First-principles data

Compound & Symmetry & Case & Method & Remark & Result \\
\hline
reaction Mo(N(CH3)2)2(NH2)* → Mo(N(CH3)2)2* + NH2* on Mo/N-terminated β-Mo2N(001) & - & - & r2SCAN+rVV10//rev-vdW-DF2 & the same calculation in rev-vdW-DF2 missed its lab check & activation barrier from the adsorbed reactant 0.65 eV \\
gas-phase reaction OsO → Os + O & - & - & PBE0-D3(BJ) & spin-orbit coupling is treated only roughly; a ground state's spin is unsure & Os-O distance to the leaving ligand in the reactant 1.702 Å; total Wiberg-Mayer bond order to the leaving ligand 1.91; relaxed force constant of the bond that breaks 839 N/m; Bader charge on the leaving ligand in the reactant -0.76 e; electronic dissociation energy to unrelaxed fragments 498 kJ/mol \\
InGaZnO$_4$ (amorphous, low density, 5.24 g/cm³) & - & Ga atom (bonded to 4 O; 3.17 Å from the defect) at an O vacancy holding one H (charge +1; as H on metal; the missing O was bonded to 2 In and 1 Zn; nearest metals In at 2.0 Å, In at 2.1 Å, Zn at 2.2 Å, Zn at 3.1 Å and Ga at 3.2 Å) & HSE06 on r2SCAN geometries & such values missed their lab check; a learned potential made the glass & quadrupole coupling C_Q of ⁷¹Ga 23.1 MHz \\
H$_2$* on Al/Ni-terminated NiAl(110) precovered with 8.5 O*/nm² & - & 0.94 nm² cell & RPBE//rev-vdW-DF2 & the same calculation in rev-vdW-DF2 missed its lab check on clean surfaces & adsorption energy (negative if bound) 0.03 eV; change in adsorption energy from the clean surface (positive if weaker) 0.02 eV \\
Si(001)-(2×1) surface terminated with hydrogen except at the reaction site & - & band of the bend of SiH bonded to Cl and two Si (the higher in wavenumber of 2 such; one mode per cell) at the reacting site before the step Cl* + H* → HCl(g) (with both atoms from the first of two neighbouring top atoms that aren't dimerised (SiH-Cl and SiH-H); each site atom also has an outer H), 2.4 nm² cell & DFT (PBEsol) & not checked against measurements; rough, from few k-points & infrared intensity (per cell, summed over both in-plane directions) 2.6 km/mol \\
AlIr & Pm$\bar{3}$m & free-standing 1.85 nm diameter [100] nanowire, 60 atoms per repeat, as Al30Ir30 & RPBE on rescaled r2SCAN geometries & this method missed its lab check on elements' work functions & work function 4.29 eV \\
EtSH adsorbed on AlN(0001), with NH2 on three in four of the top Al atoms and NH3 on the rest & - & coverage 1.00 per nm², intact & r2SCAN+rVV10 & the slab has an unscreened polarization field & deformation energy of the surface 0.01 eV; deformation energy of the adsorbate 0.00 eV; interaction energy of the deformed adsorbate and surface -0.40 eV; nonlocal dispersion term of the adsorption energy -0.22 eV \\
an O vacancy near the interface of orthorhombic Hf0.5Zr0.5O2(100) on amorphous SiO2 & - & 0.6 Å into the amorphous SiO2 from interface 1, at a site bonded to 1 Hf + 1 Si & DFT (r2SCAN) & one site in one model; a metastable level in HSE06; the same calculation in HSE06 missed its lab check & transition level above valence band of orthorhombic Hf0.5Zr0.5O2 (+1/0) 2.07 eV \\